Simulation summary

Q: What does r2SCAN+rVV10 give for a surface Ir atom (bonded to 9 Ir, and to Cl of the adsorbate; 1.2 Å below the adsorbate-free surface's top heavy atom; one of 2 alike) beside reacted SiH2Cl2 (split into ClHSi (on Ir and O), OH (with O from the slab, with no bond to the surface) and Cl (on Ir)) on Ir(111)-(2×2)-O (θ = 1/4, fcc sites) (at a coverage of 0.98/nm²) (remark: other products may be lower)?
A: The minimum bond distance r_min(Ir–Ir) is 2.69 Å, the longest Ir–Ir bond length is 2.75 Å and the distance from surface Ir to the bonded Cl atom of the adsorbate is 2.46 Å.